At the WC level, a sheet of AsSbSeTe2 (remark: doubtful) shows an IP of 4.9 eV. When HgS (F-43m) is measured, the C11 is 81.3 GPa (cubic), the C12 is 62.2 GPa (cubic) and the C44 is 26.4 GPa (cubic). At the DFT-LDA level, β-HgS in F-43m shows a Hill-averaged shear modulus GH of 15.57 GPa, a VRH-averaged elastic modulus E of 43.34 GPa, a C11 of 77.51 GPa, a C12 of 61.71 GPa, a C44 of 24.46 GPa and a Hill-averaged Poisson ratio of 0.392. According to PBE+U, EuRh8CoSi2 (europium rhodium cobalt silicide) in I4_1/amd has a formation energy of -0.3 eV atom⁻¹. At the PET-OMAD-S (machine-learned potential) level, intermetallic Sc3Ta2 in P3m1 shows a formation energy of 0.2 eV atom⁻¹. According to optB88-vdW, MgZnO2 in P3m1 (+1% biaxial strain in the (0001) plane) (remark: without LO-TO splitting) has a top zone-centre optical mode of 526 cm^-1. At the SevenNet-0 (machine-learned potential) level, intermetallic MnFe2Co2Ni7 in Amm2 shows a lowest q = 0 optical phonon frequency ν_opt (minus sign if imaginary) of 76.96 cm^-1. According to DFT (r2SCAN), a sheet of HfSe2 (hafnium selenide) has an electron affinity χ of 4.9 eV. According to CHGNet 0.3.0+D3(BJ) (machine-learned potential), elpasolite Cs2NaLuCl6 has an average volume per atom of 30 Å3/atom. Experimentally, ScN (Fm-3m) has a Debye temperature of 721 K. According to DFT (PBE), ScN (scandium nitride) in P6_3/mmc (relaxed from P-3m1) has a polycrystalline transverse sound velocity of 4.984 km/s and a Debye temperature (elastic) of 729.2 K. At the DFT (PBE) level, Ga4NAs3 in Cmmm (pressure: 12 GPa) shows a lattice parameter a of 7.349 Å, a cell length b of 9.905 Å, a unit cell dimension c of 3.378 Å, a density ρ of 6.991 g cm⁻³, an average nearest-neighbour interatomic distance of 2.378 Å and a shortest Ga nearest-neighbour distance of 2.257 Å. At the rVV10 level, intermetallic RhNi in R-3m shows a total magnetic moment per atom of 0.6 μ_B/atom. At the HSE06@PBE level, CsNbWO6 (cesium niobium tungsten oxide) in Imma shows a theoretical lowest direct bandgap of 4.678 eV.